Q: What does PET-OMAD-S (machine-learned potential) give for Zn5S3SeTe in No. 44 (under biaxial strain of -1.5% in the (001) plane)?
A: The E(ε) − E(0) is 2.523 meV per atom and the average in-plane normal stress (+ tensile, − compressive) is -1.285 GPa.

Task: estimate the HSE06@PBE result for Ta2SnBa3O9 in No. 194.
Answer: calculated bandgap energy 3.22 eV

Task: estimate the DFT (PBEsol) result for Co8SiGe3 in P-6m2 (at 2.5 GPa).
Answer: length of lattice vector a 3.910 angstrom, cell length c 9.782 angstrom, ρ_calc 9.198 g/cm3 and mean nearest-neighbour (NN) spacing 2.311 angstrom

Task: estimate the DFT (PBE) result for NiCoFeMn in No. 10 (under biaxial strain of -0.75% in the (001) plane).
Answer: electronic density of states near the Fermi level (within about 0.2 eV) 1.528 states/eV per atom, average band velocity magnitude at E_F 2.198 10⁵ m/s, spin polarization near the Fermi level 8.67 %, maximum spin magnetic moment on a single atom 2.048 μ_B, E(ε) − E(0) -0.094 meV per atom and average in-plane normal stress (+ tensile, − compressive) -1.245 GPa

Q: What does PET-MAD-S 1.6 (machine-learned potential) give for AlIn4BN6 in No. 156?
A: The E_f is -0.21 eV atom⁻¹.

Q: What does GW (G0W0@PBE) give for zinc blende ZnS in No. 216 (-1.6% [110] uniaxial strain)?
A: The calculated direct gap E_g,dir is 3.074 eV.
Experiment gives unstrained ZnS (sphalerite, F-43m) a band gap of 3.6 eV.

Q: What does PET-OMat-S (machine-learned potential) give for GaAlAsSb in P3m1?
A: The E_f is -0.25 eV atom⁻¹.

Q: What does MACE-MPA-0 (machine-learned potential) give for Li2InPb in Fm-3m?
A: The v_L (polycrystal) is 2.801 km/s, the polycrystalline transverse sound velocity is 1.585 km/s and the Debye characteristic temperature from elastic data is 188.7 K.